Q: What does r2SCAN give for V9Cr3Ni4 (space group P4/mmm, #123) (remark: the magnetic order is undecided)?
A: The max. atomic moment is 2.45 Bohr magnetons, the magnetic polarization J is 0.01 T and the abs(P(EF)) is 14 %.

Q: What does r2SCAN give for Mn3Co3Si2 (space group Pn-3m, #224)?
A: The bulk modulus B0 is 197 GPa.

Q: What does r2SCAN give for Y4ZrSi (space group Pbcm, #57) (remark: the magnetic order is undecided)?
A: The net spin moment is 0.00 μB per atom.

Task: estimate the r2SCAN result for the MgTcO3(01-12) surface (space group R3c, #161) (remark: may be polar).
Answer: surface energy per unit area 1.57 J/m²

Task: estimate the r2SCAN result for Ti2Fe3Sb (space group P-3m1, #164).
Answer: max. atomic moment 2.50 Bohr magnetons, magnetic polarization J 0.58 T, abs(P(EF)) 24 % and FM stabilisation energy against the most favourable competing order 13 meV per magnetic atom

Task: estimate the AFQMC on the volume (with the RPA's size correction and r2SCAN+rVV10's curve) result for ZnCO3·5H2O (space group P1).
Answer: V0 (AFQMC) 8.46 Å³ per atom

Q: What does r2SCAN give for CrRuP (space group P-62m, #189) (remark: the magnetic order is undecided)?
A: The net spin moment is 0.35 μB per atom.

Task: estimate the r2SCAN result for CuAgC (space group P-3m1, #164).
Answer: calculated E_gap 0.00 eV

Q: What does r2SCAN+rVV10 give for TlGaAs2 (space group I-42d, #122)?
A: The net spin moment is 0.00 μB per atom.

Task: estimate the r2SCAN result for Mn3Co2Ge5 (space group P3m1) (remark: the magnetic order is undecided).
Answer: max. atomic moment 4.05 Bohr magnetons, magnetic polarization J 0.81 T, abs(P(EF)) 28 % and FM stabilisation energy against the most favourable competing order -13 meV per magnetic atom

Task: estimate the RPBE against the same mixture relaxed again result for niobium diarsenide (NbAs2) (space group C2/m, #12) (compare: mixture).
Answer: RPBE formation energy with respect to the mixture of competing phases -42 meV/atom

Q: What does r2SCAN give for CaBi2ZrS6 (space group C2/c, #15)?
A: The volume per atom is 27.4 Å³ per atom.